Relaxed structures from a DFT study of these cases:
- Fe on In's site with added H near the interface of amorphous HfO2 on amorphous In2O3
- Fe on In's site near the interface of amorphous HfO2 on amorphous In2O3

They can include metastable forms and reference structures, such as a clean host or a free molecule. Learned potentials proposed many of the starting structures, and made any amorphous part.

A periodic cell (FeHHf40In51O158, charge +1, net moment 1 μB), relaxed in r2SCAN:
251
Lattice="11 0 0 0 11 0 0 0 26.2338" pbc="T T T"
O 10.901 9.518 0.03
Hf 7.728 8.178 0.229
Hf 5.534 5.534 0.304
O 9.532 7.192 0.29
O 5.854 9.505 0.266
O 10.985 4.589 0.412
In 9.852 0.261 0.635
O 1.088 0.862 0.572
In 1.782 5.726 0.634
O 3.857 6.508 0.56
O 7.752 0.889 0.746
O 2.728 3.712 1.001
O 2.807 9.705 1.138
In 5.749 0.379 1.396
In 0.774 2.929 1.406
In 4.346 8.338 1.451
O 3.798 1.304 1.601
O 6.493 7.261 1.681
O 8.664 9.368 1.699
O 9.92 2.012 1.893
In 10.704 8.369 1.923
In 7.948 2.889 2.037
O 5.582 4.653 2.081
O 1.485 7.296 2.114
In 2.142 0.182 2.468
O 6.117 2.058 2.646
In 4.206 3.105 2.694
O 1.016 4.797 2.897
O 8.258 4.729 3.08
O 0.197 10.235 3.083
O 5.626 10.192 3.233
O 1.38 1.987 3.292
In 6.5 5.963 3.442
O 4.258 7.531 3.429
In 7.473 9.174 3.357
In 10.159 5.385 3.636
In 2.368 6.476 3.797
O 9.991 7.502 3.769
In 10.307 1.448 3.915
O 8.267 1.987 4.093
O 3.509 4.535 4.177
O 2.673 10.584 4.518
In 6.344 0.964 4.572
O 4.353 2.007 4.649
O 7.125 7.586 4.566
In 1.583 3.632 4.657
O 10.434 3.458 4.777
In 4.231 9.072 4.886
In 0.781 9.61 5.044
O 7.866 10.421 4.979
O 2.235 8.075 5.296
O 6.406 5.01 5.391
In 8.3 3.608 5.473
O 1.28 5.609 5.569
O 10.72 0.503 5.708
O 9.214 5.529 5.702
In 8.931 7.561 5.692
In 4.79 3.722 5.814
In 3.204 0.89 6.147
O 6.704 2.406 6.217
O 5.08 10.69 6.198
O 1.843 2.587 6.444
O 10.332 8.937 6.484
O 4.62 7.926 6.685
In 8.986 10.624 6.677
In 10.77 4.949 7.01
In 2.624 6.738 6.983
In 6.03 6.353 7.059
O 4.199 5.216 7.249
O 7.519 7.904 7.282
In 0.332 1.628 7.54
O 4.221 2.362 7.466
O 9.637 3.136 7.454
O 1.89 10.931 7.632
In 6.029 1.431 7.905
In 5.693 9.38 7.936
O 1.578 5.024 8.149
O 7.407 10.807 8.12
O 10.166 6.498 8.282
O 10.131 0.145 8.411
O 1.704 7.73 8.535
In 2.974 3.615 8.551
O 7.28 5.256 8.588
In 0.391 9.306 8.555
O 4.719 0.047 9.053
In 8.38 7.157 9.057
O 5.711 7.838 9.341
O 1.488 2.199 9.377
In 8.67 3.518 9.36
In 2.656 0.393 9.632
O 6.643 2.488 9.607
In 0.772 6.078 9.741
O 9.584 8.888 9.688
In 8.653 10.847 10.002
O 10.38 4.431 10.061
O 4.059 4.179 10.202
In 6.015 4.649 10.154
H 3.672 7.422 10.227
O 1.367 9.983 10.418
O 9.291 1.861 10.661
In 5.569 0.855 10.889
O 3.03 7.145 10.9
O 6.662 9.97 10.871
In 0.321 2.884 11.11
O 7.885 7.355 11.101
Fe 6.068 8.155 11.105
O 3.591 1.175 11.37
O 7.693 4.368 11.411
O 1.613 4.696 11.547
O 0.366 7.141 11.467
O 5.601 6.25 11.559
In 9.651 8.304 11.811
In 1.888 8.626 11.878
In 3.621 5.353 11.958
O 9.029 10.311 12.049
O 6.755 1.211 12.49
In 8.264 2.669 12.478
In 7.465 6.029 12.75
O 0.932 1.575 12.766
O 10.205 3.673 12.915
In 0.112 5.52 12.915
O 5.953 8.559 12.972
In 3.013 2.272 13.073
O 4.511 3.713 13.123
In 7.181 10.269 13.223
O 0.235 9.033 13.291
O 9.368 6.836 13.388
O 3.219 9.055 13.414
In 10.378 10.919 13.499
O 3.667 6.192 13.934
O 9.256 1.581 14.049
O 1.645 3.885 14.2
O 7.259 3.504 14.283
O 6.325 6.09 14.5
Hf 4.61 7.983 14.543
O 3.683 0.992 14.579
Hf 0.15 2.635 14.6
O 8.868 9.418 14.622
In 2.285 10.388 14.733
O 0.653 6.337 14.785
Hf 5.422 4.189 14.87
O 6.919 0.323 15.14
O 0.555 0.527 15.173
Hf 10.427 7.995 15.151
Hf 2.404 5.498 15.466
O 6.293 8.473 15.602
Hf 7.984 2.148 15.677
O 9.718 3.582 15.708
O 1.228 8.807 15.683
O 3.609 3.864 15.907
O 3.881 9.71 16.028
Hf 4.941 0.573 16.194
O 9.074 6.463 16.171
O 3.456 7.141 16.242
O 5.922 2.543 16.29
Hf 7.085 6.838 16.454
Hf 8.08 9.989 16.489
O 9.196 0.733 16.613
O 0.96 2.469 16.591
O 5.759 5.269 16.726
O 9.949 9.055 16.914
Hf 9.377 4.733 17.294
Hf 2.4 8.53 17.301
Hf 0.158 0.817 17.417
O 1.813 5.066 17.367
O 8.077 3.183 17.529
O 6.294 10.74 17.491
O 3.653 1.12 17.607
Hf 2.615 3.132 17.65
O 7.574 8.344 17.717
O 1.443 10.345 17.928
Hf 6.296 3.946 18.07
O 0.805 7.464 18.088
O 7.662 5.603 18.286
O 4.442 3.396 18.565
O 10.645 4.48 18.759
O 8.572 10.264 18.827
Hf 10.163 8.615 18.934
O 10.1 1.578 19.031
O 1.526 1.673 18.951
Hf 6.61 9.662 19.131
O 3.228 9.027 19.157
Hf 1.274 5.83 19.332
Hf 2.948 0.135 19.383
O 5.835 7.855 19.46
O 2.16 3.891 19.626
O 3.211 6.242 19.612
O 9.074 7.262 19.876
O 4.986 10.723 19.912
Hf 0.257 2.951 20.127
O 6.146 4.48 20.114
Hf 7.163 6.423 20.234
O 10.582 9.983 20.332
Hf 8.976 0.583 20.418
Hf 4.114 3.672 20.533
Hf 4.047 7.673 20.546
O 7.234 1.808 20.577
O 0.497 7.512 20.573
O 3.691 1.702 20.788
O 7.222 10.254 21.056
O 0.323 4.955 21.157
O 2.002 10.733 21.227
O 9.612 2.496 21.334
O 8.466 5.152 21.287
Hf 5.653 0.781 21.528
O 5.496 6.644 21.56
Hf 7.483 3.495 21.829
Hf 9.925 6.56 21.837
Hf 0.901 9.12 21.793
O 1.124 2.489 21.979
O 3.225 4.725 21.986
O 7.831 7.598 21.995
O 5.404 2.856 22.149
O 2.797 8.058 22.081
O 9.326 0.147 22.38
O 10.037 8.544 22.656
O 4.295 10.94 22.739
Hf 2.515 1.084 22.819
Hf 8.066 9.575 22.894
Hf 1.343 4.472 23.005
O 6.503 4.782 23.216
O 0.668 6.489 23.179
Hf 10.263 1.794 23.277
Hf 6.537 6.801 23.405
O 6.816 0.32 23.526
O 8.242 2.778 23.509
Hf 4.472 4.407 23.616
O 6.187 8.834 23.648
O 0.844 0.592 23.789
O 3.032 2.83 23.82
O 9.222 6.297 23.9
O 1.182 9.038 23.867
O 10.782 3.671 23.988
O 4.616 6.43 24.049
Hf 2.655 7.312 24.055
O 2.519 5.238 24.492
Hf 5.059 10.316 24.546
Hf 10.485 7.888 24.708
O 8.603 9.037 24.815
O 3.164 0.446 24.872
O 3.551 8.927 24.94
O 9.4 1.133 25.021
Hf 7.467 1.773 25.101
In 9.417 4.739 25.307
O 4.99 3.903 25.52
O 6.92 6.573 25.458
O 5.512 1.15 25.584
O 1.277 7.346 25.619
Hf 1.815 10.115 25.582
In 3.563 2.263 25.882
O 7.875 3.59 26.181

A periodic cell (FeHHf40In51O158, charge +3, net moment 1 μB), relaxed in r2SCAN:
251
Lattice="11 0 0 0 11 0 0 0 26.2338" pbc="T T T"
O 10.893 9.51 0.03
Hf 5.452 5.548 0.244
Hf 7.715 8.191 0.242
O 9.516 7.202 0.305
O 5.842 9.513 0.256
O 10.946 4.583 0.431
In 9.829 0.25 0.62
O 1.083 0.852 0.558
O 3.792 6.533 0.572
O 7.735 0.887 0.735
In 1.728 5.734 0.724
O 2.71 3.713 0.988
O 2.799 9.71 1.141
In 5.738 0.384 1.389
In 0.766 2.904 1.369
In 4.338 8.348 1.467
O 3.791 1.31 1.591
O 6.466 7.334 1.716
O 8.655 9.39 1.707
O 9.918 1.997 1.874
In 10.683 8.403 1.938
In 7.945 2.863 2.002
O 5.55 4.68 2.028
O 1.456 7.34 2.165
In 2.147 0.189 2.47
O 6.108 2.074 2.637
In 4.202 3.117 2.674
O 1.011 4.827 2.885
O 8.229 4.684 3.111
O 0.199 10.255 3.113
O 5.627 10.206 3.244
O 1.374 1.997 3.28
In 6.47 5.961 3.402
In 7.446 9.14 3.354
O 4.235 7.542 3.453
In 10.139 5.394 3.594
O 9.927 7.503 3.746
In 2.358 6.504 3.83
In 10.314 1.431 3.895
O 8.272 1.938 4.061
O 3.499 4.533 4.168
O 2.696 10.588 4.52
In 6.357 0.951 4.556
O 4.364 1.999 4.643
In 1.571 3.644 4.636
O 7.076 7.558 4.579
O 10.422 3.467 4.767
In 4.242 9.077 4.907
O 7.867 10.367 5.009
In 0.809 9.643 5.068
O 6.381 4.985 5.348
In 8.266 3.626 5.361
O 2.243 8.095 5.366
O 1.275 5.627 5.566
O 10.723 0.518 5.715
O 9.178 5.545 5.677
In 8.925 7.587 5.665
In 4.771 3.712 5.8
In 3.232 0.901 6.139
O 6.735 2.397 6.2
O 5.122 10.699 6.214
O 1.876 2.613 6.436
O 10.37 8.924 6.507
O 4.628 7.938 6.732
In 9.003 10.614 6.68
In 10.731 4.98 6.959
In 6.052 6.356 6.961
In 2.621 6.736 7.017
O 4.194 5.224 7.229
O 7.512 7.95 7.227
In 0.347 1.659 7.509
O 4.242 2.368 7.484
O 9.691 3.156 7.494
O 1.923 10.929 7.609
In 6.064 1.44 7.892
In 5.744 9.387 7.911
O 1.52 5.04 8.136
O 7.466 10.819 8.226
O 10.062 6.494 8.306
O 10.202 0.129 8.386
In 2.948 3.64 8.497
In 0.429 9.277 8.538
O 7.266 5.273 8.573
O 1.794 7.706 8.682
O 4.757 0.044 9.041
In 8.244 7.237 9.081
In 8.684 3.589 9.336
O 5.973 7.83 9.324
O 1.483 2.228 9.362
In 2.665 0.416 9.591
O 6.655 2.512 9.597
In 0.651 6.072 9.709
O 9.59 8.871 9.699
H 3.704 8.003 9.988
In 8.827 10.931 9.979
In 5.993 4.602 10.097
O 4.012 4.277 10.155
O 10.333 4.486 10.198
O 1.313 10.06 10.388
O 9.336 1.914 10.642
In 5.541 0.847 10.866
O 3.876 8.167 10.931
In 0.336 2.881 11.106
Fe 5.846 8.082 11.135
O 6.31 9.799 11.082
O 7.709 7.517 11.193
O 3.578 1.227 11.328
O 7.646 4.397 11.415
O 0.537 7.211 11.449
O 1.649 4.78 11.502
O 5.539 6.227 11.53
In 9.695 8.302 11.781
In 1.962 8.75 11.833
In 3.627 5.321 11.979
O 8.956 10.287 11.997
O 6.821 1.145 12.381
In 8.27 2.679 12.454
In 7.45 6.06 12.734
O 0.939 1.575 12.758
O 10.218 3.679 12.918
In 0.157 5.524 12.888
In 3.002 2.248 13.073
O 4.487 3.72 13.129
O 5.892 8.425 13.144
In 7.118 10.194 13.196
O 9.405 6.813 13.29
O 0.227 9.046 13.269
O 3.155 9.16 13.456
In 10.3 10.875 13.516
O 3.518 6.316 13.849
O 9.261 1.571 14.023
O 1.649 3.886 14.16
O 7.243 3.369 14.262
O 6.364 5.938 14.494
O 3.685 0.988 14.585
Hf 0.146 2.625 14.576
Hf 4.42 8.04 14.571
O 8.872 9.389 14.591
O 0.623 6.298 14.803
In 2.232 10.436 14.806
Hf 5.442 4.068 14.889
O 6.924 0.259 15.098
Hf 10.431 7.959 15.135
O 0.503 0.524 15.175
Hf 2.383 5.46 15.465
O 6.344 8.405 15.531
Hf 7.997 2.085 15.676
O 9.703 3.514 15.713
O 1.201 8.8 15.706
O 3.598 3.837 15.888
O 3.882 9.665 16.026
O 9.047 6.357 16.11
Hf 4.933 0.563 16.206
O 5.923 2.474 16.292
O 3.434 7.104 16.253
Hf 7.082 6.666 16.375
Hf 8.086 9.961 16.469
O 9.21 0.667 16.608
O 0.982 2.463 16.566
O 5.741 5.161 16.715
O 9.838 8.863 16.921
Hf 9.375 4.674 17.299
Hf 2.378 8.495 17.343
Hf 0.165 0.832 17.425
O 1.804 5.042 17.357
O 8.075 3.127 17.534
O 7.253 8.329 17.527
O 6.316 10.775 17.471
O 3.607 1.069 17.584
Hf 2.613 3.115 17.652
O 1.367 10.294 17.953
Hf 6.306 3.886 18.106
O 0.82 7.426 18.102
O 7.646 5.576 18.25
O 4.448 3.327 18.564
O 10.646 4.448 18.757
O 8.542 10.132 18.791
O 1.515 1.659 18.943
O 10.08 1.546 19.017
Hf 10.215 8.599 18.968
Hf 6.544 9.675 19.131
O 3.237 9.02 19.161
Hf 1.274 5.797 19.349
Hf 2.93 0.119 19.41
O 5.837 7.869 19.525
O 2.162 3.871 19.617
O 3.203 6.246 19.602
O 9.016 7.289 19.797
O 4.975 10.754 19.896
Hf 0.243 2.926 20.134
O 6.134 4.471 20.111
Hf 7.144 6.412 20.252
Hf 8.959 0.538 20.405
O 10.555 9.988 20.365
O 7.22 1.794 20.547
Hf 4.106 3.637 20.534
O 0.46 7.507 20.579
Hf 4.038 7.645 20.59
O 3.653 1.68 20.808
O 7.21 10.24 21.033
O 0.322 4.937 21.147
O 1.99 10.697 21.225
O 9.595 2.463 21.315
O 8.474 5.135 21.257
Hf 5.655 0.771 21.551
O 5.478 6.616 21.596
Hf 7.49 3.473 21.813
Hf 0.885 9.106 21.833
Hf 9.906 6.547 21.854
O 1.107 2.467 21.973
O 3.22 4.708 21.964
O 7.831 7.567 21.983
O 5.403 2.834 22.137
O 2.765 8.012 22.107
O 9.288 0.137 22.369
O 10.017 8.532 22.67
O 4.277 10.903 22.722
Hf 2.51 1.067 22.816
Hf 8.047 9.558 22.892
Hf 1.333 4.451 23.003
O 6.51 4.76 23.201
O 0.608 6.453 23.198
Hf 10.25 1.766 23.267
Hf 6.575 6.768 23.439
O 6.789 0.305 23.492
O 8.237 2.755 23.49
Hf 4.466 4.396 23.597
O 6.179 8.806 23.638
O 0.827 0.546 23.759
O 3.02 2.817 23.803
O 9.152 6.285 23.899
O 1.17 8.997 23.895
O 10.773 3.644 23.987
O 4.652 6.394 24.133
Hf 2.647 7.288 24.102
O 2.529 5.222 24.452
Hf 5.046 10.294 24.54
Hf 10.464 7.87 24.73
O 8.582 9.03 24.814
O 3.153 0.436 24.856
O 9.381 1.104 25.002
O 3.541 8.914 24.954
Hf 7.451 1.764 25.088
In 9.406 4.715 25.292
O 4.978 3.88 25.5
O 6.918 6.564 25.498
O 5.5 1.135 25.564
O 1.248 7.294 25.635
Hf 1.806 10.116 25.588
In 3.553 2.256 25.87
O 7.877 3.558 26.157

A periodic cell (FeHHf40In51O158, net moment 4 μB), relaxed in r2SCAN:
251
Lattice="11 0 0 0 11 0 0 0 26.2338" pbc="T T T"
O 10.894 9.508 0.016
Hf 7.721 8.164 0.228
O 5.853 9.496 0.246
Hf 5.545 5.535 0.318
O 9.528 7.169 0.269
O 10.995 4.584 0.407
O 3.862 6.508 0.532
In 9.85 0.255 0.639
O 1.079 0.854 0.566
In 1.791 5.722 0.638
O 7.75 0.878 0.737
O 2.726 3.707 0.995
O 2.805 9.701 1.122
In 5.746 0.371 1.391
In 0.771 2.926 1.416
In 4.341 8.331 1.455
O 3.793 1.298 1.593
O 6.476 7.229 1.643
O 8.671 9.351 1.679
O 9.912 2.008 1.894
In 10.72 8.359 1.919
In 7.943 2.902 2.043
O 5.574 4.646 2.087
O 1.509 7.291 2.109
In 2.139 0.173 2.466
O 6.115 2.051 2.631
In 4.202 3.096 2.699
O 1.018 4.785 2.893
O 8.257 4.767 3.013
O 0.199 10.221 3.069
O 5.628 10.182 3.211
O 1.373 1.976 3.291
O 4.264 7.513 3.423
In 7.494 9.207 3.355
In 6.49 5.965 3.451
In 10.152 5.367 3.621
In 2.366 6.468 3.811
O 10.035 7.49 3.765
In 10.29 1.447 3.925
O 8.255 2.027 4.092
O 3.508 4.529 4.179
O 7.152 7.597 4.523
O 2.682 10.567 4.503
In 6.343 0.97 4.57
O 4.352 2.005 4.646
In 1.587 3.619 4.661
O 10.438 3.452 4.781
In 4.238 9.057 4.882
In 0.788 9.601 5.041
O 7.9 10.458 4.956
O 2.241 8.063 5.32
O 6.411 5.018 5.405
In 8.294 3.602 5.519
O 1.288 5.6 5.574
O 10.719 0.483 5.704
O 9.217 5.518 5.682
In 8.952 7.551 5.667
In 4.795 3.719 5.821
In 3.206 0.873 6.141
O 6.689 2.406 6.225
O 5.096 10.688 6.176
O 1.839 2.564 6.445
O 10.377 8.902 6.508
O 4.621 7.915 6.677
In 9.001 10.575 6.685
In 10.766 4.932 6.988
In 2.624 6.723 7.007
In 6.024 6.344 7.116
O 7.558 7.897 7.231
O 4.187 5.197 7.259
O 9.631 3.12 7.449
In 0.331 1.598 7.543
O 4.216 2.338 7.476
O 1.892 10.892 7.627
In 6.022 1.391 7.892
In 5.718 9.354 7.904
O 1.552 5.008 8.148
O 7.414 10.782 8.105
O 10.14 6.473 8.291
O 10.141 0.109 8.423
In 2.965 3.605 8.543
O 7.293 5.209 8.609
In 0.419 9.264 8.576
O 1.801 7.678 8.68
O 4.719 10.985 9.037
In 8.332 7.162 9.061
O 5.864 7.734 9.227
O 1.491 2.18 9.383
In 8.674 3.491 9.352
In 2.67 0.373 9.616
O 6.625 2.441 9.614
In 0.685 6.022 9.742
O 9.595 8.847 9.701
In 8.655 10.815 10.003
O 10.383 4.382 10.082
H 3.192 7.517 10.089
O 4.028 4.239 10.186
In 6.017 4.555 10.164
O 1.349 10.002 10.431
O 9.304 1.831 10.664
In 5.594 0.821 10.866
O 6.701 9.983 10.851
O 3.44 7.511 11.037
In 0.33 2.844 11.117
Fe 5.978 8.05 11.085
O 7.882 7.345 11.152
O 3.617 1.172 11.349
O 7.74 4.311 11.385
O 1.65 4.756 11.531
O 0.445 7.158 11.469
O 5.66 6.097 11.625
In 9.676 8.279 11.812
In 3.639 5.432 11.943
In 1.902 8.682 11.915
O 9.033 10.289 12.065
O 6.724 1.204 12.518
In 8.272 2.619 12.462
O 0.974 1.589 12.793
In 7.545 5.937 12.757
O 10.224 3.674 12.91
In 0.175 5.515 12.939
In 3.05 2.272 13.042
O 5.827 8.611 12.997
O 4.49 3.75 13.135
In 7.152 10.246 13.191
O 0.214 9.02 13.318
O 9.421 6.802 13.387
O 3.169 9.131 13.484
In 10.334 10.888 13.55
O 3.693 6.247 13.95
O 9.266 1.589 14.053
O 1.627 3.942 14.209
O 7.259 3.492 14.26
O 6.428 6.06 14.518
O 3.683 1.036 14.605
Hf 0.16 2.652 14.591
Hf 4.564 8.066 14.584
O 8.838 9.399 14.627
O 0.677 6.366 14.813
In 2.268 10.455 14.792
Hf 5.437 4.212 14.858
O 6.916 0.329 15.144
O 0.522 0.542 15.191
Hf 10.44 7.997 15.162
Hf 2.424 5.52 15.479
O 6.273 8.477 15.639
Hf 7.982 2.157 15.669
O 9.718 3.592 15.703
O 1.227 8.834 15.7
O 3.614 3.884 15.913
O 3.88 9.739 16.052
Hf 4.949 0.6 16.2
O 9.094 6.48 16.187
O 5.923 2.564 16.287
O 3.442 7.165 16.279
Hf 7.088 6.843 16.448
Hf 8.072 10.002 16.487
O 9.184 0.748 16.614
O 0.965 2.477 16.59
O 5.741 5.293 16.729
O 9.963 9.108 16.909
Hf 9.38 4.742 17.29
Hf 2.374 8.54 17.323
Hf 0.148 0.831 17.422
O 1.806 5.08 17.371
O 8.072 3.198 17.521
O 6.29 10.747 17.498
O 3.66 1.141 17.618
Hf 2.613 3.15 17.649
O 7.62 8.353 17.724
O 1.457 10.379 17.918
Hf 6.289 3.962 18.061
O 0.775 7.477 18.091
O 7.658 5.612 18.279
O 4.439 3.411 18.566
O 10.64 4.486 18.759
O 8.563 10.288 18.829
Hf 10.117 8.622 18.918
O 10.092 1.592 19.033
O 1.52 1.689 18.954
Hf 6.609 9.666 19.131
O 3.21 9.046 19.17
Hf 1.262 5.841 19.337
Hf 2.946 0.151 19.384
O 5.83 7.857 19.433
O 2.16 3.905 19.627
O 3.195 6.269 19.599
O 9.063 7.258 19.881
O 4.984 10.72 19.919
Hf 0.256 2.959 20.13
O 6.145 4.482 20.111
Hf 7.156 6.424 20.23
O 10.574 9.981 20.314
Hf 8.972 0.593 20.421
Hf 4.115 3.671 20.535
Hf 4.043 7.688 20.539
O 7.231 1.809 20.576
O 0.488 7.507 20.576
O 3.687 1.706 20.786
O 7.221 10.254 21.054
O 0.318 4.954 21.157
O 1.987 10.744 21.224
O 9.609 2.501 21.336
O 8.463 5.151 21.278
Hf 5.654 0.779 21.536
O 5.492 6.656 21.541
Hf 7.479 3.497 21.827
Hf 9.919 6.559 21.837
Hf 0.893 9.121 21.781
O 1.121 2.494 21.978
O 3.223 4.728 21.979
O 7.825 7.599 21.993
O 5.401 2.853 22.148
O 2.79 8.066 22.07
O 9.328 0.148 22.377
O 10.032 8.547 22.648
O 4.286 10.941 22.734
Hf 2.508 1.086 22.821
Hf 8.063 9.576 22.892
Hf 1.34 4.472 23.007
O 6.493 4.79 23.196
O 0.672 6.491 23.173
Hf 10.255 1.8 23.282
Hf 6.524 6.809 23.397
O 6.809 0.322 23.514
O 8.232 2.772 23.503
Hf 4.466 4.412 23.618
O 6.175 8.84 23.629
O 0.838 0.6 23.792
O 3.027 2.834 23.815
O 9.228 6.296 23.888
O 1.176 9.042 23.857
O 10.772 3.679 23.985
O 4.602 6.441 24.017
Hf 2.646 7.314 24.048
O 2.52 5.238 24.486
Hf 5.053 10.314 24.545
Hf 10.483 7.889 24.702
O 8.591 9.026 24.806
O 3.16 0.45 24.867
O 3.543 8.932 24.923
O 9.396 1.131 25.019
Hf 7.464 1.778 25.107
In 9.417 4.765 25.327
O 6.921 6.562 25.434
O 4.995 3.908 25.513
O 5.51 1.149 25.577
O 1.273 7.341 25.613
Hf 1.808 10.12 25.578
In 3.566 2.265 25.882
O 7.874 3.59 26.173

A periodic cell (FeHHf40In51O158, charge +3, net moment 3 μB), relaxed in r2SCAN:
251
Lattice="11 0 0 0 11 0 0 0 26.2338" pbc="T T T"
O 10.902 9.517 0.021
Hf 5.439 5.49 0.186
Hf 7.74 8.222 0.229
O 9.527 7.212 0.291
O 5.849 9.517 0.262
O 10.956 4.582 0.411
In 9.829 0.251 0.622
O 1.096 0.853 0.57
In 1.74 5.727 0.65
O 3.823 6.514 0.603
O 7.731 0.913 0.743
O 2.719 3.711 0.99
O 2.8 9.685 1.153
In 5.743 0.389 1.393
In 0.765 2.911 1.382
In 4.371 8.349 1.44
O 3.795 1.305 1.6
O 8.682 9.435 1.696
O 6.588 7.469 1.845
O 9.922 1.999 1.889
In 10.671 8.393 1.921
In 7.954 2.869 2.001
O 5.595 4.695 2.001
O 1.407 7.273 2.147
In 2.147 0.172 2.47
O 6.119 2.083 2.652
In 4.226 3.119 2.656
O 0.998 4.771 2.895
O 0.206 10.224 3.111
O 8.249 4.673 3.166
O 1.36 1.967 3.294
In 7.418 9.076 3.316
O 5.621 10.21 3.255
In 6.479 5.969 3.399
O 4.256 7.523 3.421
In 10.166 5.403 3.637
O 9.852 7.495 3.726
In 2.389 6.467 3.772
In 10.317 1.414 3.91
O 8.285 1.919 4.077
O 3.52 4.525 4.146
O 2.682 10.566 4.533
In 6.367 0.927 4.553
O 4.351 1.982 4.637
In 1.601 3.608 4.623
O 7.002 7.555 4.672
O 10.429 3.472 4.834
In 4.247 9.067 4.877
O 7.865 10.309 4.989
In 0.789 9.585 5.053
In 8.261 3.638 5.345
O 6.393 4.959 5.327
O 2.245 8.056 5.289
O 1.298 5.588 5.552
O 10.729 0.473 5.72
In 8.863 7.598 5.655
In 4.785 3.684 5.789
O 9.203 5.565 5.778
In 3.213 0.88 6.134
O 6.733 2.39 6.194
O 5.104 10.69 6.23
O 1.853 2.591 6.44
O 10.319 8.878 6.506
O 4.623 7.924 6.7
In 8.99 10.603 6.666
In 10.813 4.849 6.939
In 6.051 6.342 6.916
In 2.639 6.708 6.947
O 4.217 5.205 7.207
O 7.481 7.891 7.379
In 0.343 1.615 7.528
O 4.234 2.342 7.463
O 9.695 3.099 7.523
O 1.909 10.933 7.651
In 6.045 1.405 7.868
In 5.685 9.371 7.937
O 1.576 4.991 8.156
O 7.434 10.789 8.171
O 10.157 0.118 8.404
In 2.982 3.59 8.519
O 10.167 6.157 8.517
O 1.629 7.683 8.456
O 7.238 5.275 8.578
In 0.433 9.334 8.55
O 4.739 0.051 9.065
In 8.412 7.096 9.076
In 8.613 3.51 9.309
O 1.464 2.207 9.383
O 5.441 7.938 9.466
In 2.662 0.401 9.645
O 6.629 2.495 9.576
O 9.614 8.828 9.657
In 0.976 6.09 9.805
In 8.729 10.851 9.973
O 10.217 4.596 10.143
In 5.973 4.652 10.127
O 4.02 4.224 10.186
H 3.649 7.39 10.213
O 1.398 9.957 10.414
O 9.316 1.905 10.627
O 2.958 7.097 10.837
In 5.561 0.868 10.864
O 6.578 9.864 10.89
In 0.311 2.872 11.095
O 7.858 7.355 11.082
Fe 6.009 8.158 11.128
O 3.595 1.213 11.355
O 7.604 4.371 11.421
O 1.568 4.674 11.49
O 5.561 6.313 11.543
O 0.376 7.128 11.493
In 9.652 8.28 11.794
In 1.884 8.617 11.909
In 3.584 5.339 11.976
O 9.004 10.291 11.997
O 6.8 1.141 12.417
In 8.241 2.672 12.463
O 0.924 1.573 12.752
O 10.179 3.668 12.835
In 7.44 6.019 12.766
In 0.086 5.513 12.926
O 5.935 8.528 12.957
In 2.997 2.262 13.083
O 4.482 3.728 13.114
O 0.21 9.027 13.281
In 7.185 10.236 13.26
O 9.334 6.827 13.366
O 3.226 9.092 13.4
In 10.346 10.901 13.494
O 3.554 6.253 13.886
O 9.249 1.58 14.02
O 1.603 3.9 14.157
O 7.236 3.463 14.256
O 6.261 6.055 14.482
O 3.674 0.983 14.575
Hf 0.132 2.619 14.591
Hf 4.54 7.991 14.594
O 8.856 9.431 14.595
O 0.602 6.315 14.802
In 2.265 10.39 14.75
Hf 5.411 4.147 14.884
O 6.907 0.314 15.122
O 0.533 0.518 15.157
Hf 10.408 7.986 15.155
Hf 2.372 5.487 15.46
O 6.298 8.462 15.534
Hf 7.979 2.133 15.672
O 9.696 3.581 15.67
O 1.218 8.786 15.675
O 3.578 3.852 15.872
O 3.874 9.681 16.012
O 9.033 6.449 16.144
Hf 4.928 0.567 16.199
O 3.45 7.124 16.239
O 5.913 2.52 16.284
Hf 7.058 6.821 16.443
Hf 8.056 9.975 16.493
O 9.185 0.716 16.595
O 0.943 2.463 16.562
O 5.75 5.234 16.715
O 9.908 9.011 16.906
Hf 9.36 4.728 17.281
Hf 2.373 8.511 17.323
Hf 0.146 0.813 17.415
O 1.801 5.059 17.358
O 8.073 3.171 17.512
O 6.283 10.732 17.477
O 3.627 1.106 17.59
Hf 2.595 3.12 17.645
O 7.495 8.329 17.695
O 1.424 10.325 17.912
Hf 6.295 3.931 18.082
O 0.789 7.449 18.089
O 7.649 5.591 18.279
O 4.426 3.391 18.541
O 10.629 4.471 18.743
O 8.552 10.234 18.808
O 1.506 1.663 18.928
Hf 10.153 8.604 18.944
O 10.08 1.563 19.016
Hf 6.581 9.647 19.131
O 3.21 9.006 19.166
Hf 1.258 5.815 19.339
Hf 2.932 0.119 19.384
O 5.815 7.844 19.495
O 2.14 3.875 19.612
O 3.198 6.223 19.613
O 9.05 7.257 19.865
O 4.967 10.723 19.89
Hf 0.232 2.939 20.12
O 6.122 4.479 20.11
Hf 7.142 6.415 20.247
O 10.563 9.976 20.332
Hf 8.951 0.569 20.405
Hf 4.089 3.66 20.512
O 7.21 1.799 20.553
O 0.479 7.502 20.578
Hf 4.034 7.641 20.573
O 3.667 1.69 20.773
O 7.201 10.242 21.043
O 0.309 4.946 21.148
O 1.989 10.711 21.214
O 9.584 2.486 21.317
O 8.449 5.141 21.286
Hf 5.631 0.772 21.515
O 5.481 6.626 21.613
Hf 7.474 3.477 21.817
Hf 9.899 6.553 21.84
Hf 0.884 9.109 21.8
O 1.097 2.473 21.965
O 3.204 4.715 21.968
O 7.819 7.588 21.988
O 5.383 2.851 22.131
O 2.774 8.015 22.101
O 9.299 0.139 22.364
O 10.021 8.537 22.658
O 4.278 10.916 22.721
Hf 2.492 1.065 22.807
Hf 8.047 9.566 22.886
Hf 1.319 4.456 23
O 6.508 4.751 23.235
O 0.59 6.454 23.216
Hf 10.242 1.773 23.265
Hf 6.588 6.764 23.444
O 6.792 0.303 23.507
O 8.226 2.754 23.493
Hf 4.459 4.377 23.574
O 6.193 8.798 23.672
O 0.819 0.564 23.764
O 3 2.814 23.802
O 9.115 6.305 23.904
O 1.182 9.01 23.871
O 10.758 3.654 23.98
Hf 2.66 7.295 24.077
O 4.659 6.365 24.157
O 2.512 5.228 24.468
Hf 5.053 10.302 24.529
Hf 10.474 7.882 24.708
O 8.61 9.06 24.813
O 3.145 0.418 24.852
O 9.377 1.12 25.012
O 3.558 8.9 24.956
Hf 7.442 1.765 25.084
In 9.399 4.724 25.285
O 4.96 3.829 25.476
O 5.492 1.126 25.571
O 6.891 6.592 25.551
O 1.276 7.341 25.625
Hf 1.813 10.087 25.589
In 3.521 2.228 25.866
O 7.861 3.582 26.163
